According to HSE06 (partly with r2SCAN force constants) + T-matrix and Boltzmann transport, a Pt interstitial defect (Pt(i)) in β-Si3N4 (defect charge q = 0, n_def = 1 × 10^20 cm^-3, orientation-averaged) (remark: the same calculation in r2SCAN missed its lab check; may not be converged in the phonon mesh; the change in the bonds probably reaches beyond the atoms calculated; this method makes the pure crystal's conductivity far too high) has a lattice contribution to the thermal conductivity at 200 K of 133 W/m-K, a lattice contribution to the thermal conductivity at 400 K of 80.8 W/m-K and a lattice contribution to the thermal conductivity at 600 K of 56.2 W/m-K. According to PBEsol (partly with r2SCAN force constants) + T-matrix and Boltzmann transport, Nb on Si's site in 4H-SiC [P63mc] (4H polytype, quasi-cubic (k) Si site, charge -1, 2 unpaired electrons, no free-carrier scattering, 1e20 defects/cm³, averaged over directions) (remark: the same calculation in r2SCAN missed its lab check on dopants that give free carriers; the defect's scattering is probably a little low; leaves out scattering by the defect's spin or reorientation; rough, as its electronic state depends on the k-points; sensitive to a small gap between the defect's levels) has a lattice contribution to the thermal conductivity at 200 K of 235 W/m-K, a lattice contribution to the thermal conductivity at 400 K of 114 W/m-K and a lattice contribution to the thermal conductivity at 600 K of 79.8 W/m-K. According to HSE06 (partly with r2SCAN force constants) + T-matrix and Boltzmann transport, Sr substituting for Zn (Sr(Zn)) in ZnInGaO4 [R3m] (ordered supercell, charge state 0, 1E+20 defects/cc, isotropic average) (remark: the same calculation in r2SCAN missed its lab check; the real, disordered material conducts heat much less well) has a lattice contribution to the thermal conductivity at 200 K of 25.6 W/m-K, a lattice contribution to the thermal conductivity at 400 K of 12.7 W/m-K and a lattice contribution to the thermal conductivity at 600 K of 8.59 W/m-K. At the HSE06 (partly with r2SCAN force constants) + T-matrix and Boltzmann transport level, Mn substituting for In (Mn(In)) in InAs (charge state -1, 5 unpaired electrons, free-carrier scattering neglected, defect concentration 1 × 10²⁰ cm⁻³) (remark: the same calculation in r2SCAN missed its lab check on dopants that give free carriers; the defect's scattering is probably a little low; leaves out scattering by the defect's spin or reorientation; the change in the bonds probably reaches beyond the atoms calculated) shows a lattice contribution to the thermal conductivity at 200 K of 30.4 W/m-K, a lattice contribution to the thermal conductivity at 400 K of 15.5 W/m-K and a lattice contribution to the thermal conductivity at 600 K of 9.98 W/m-K.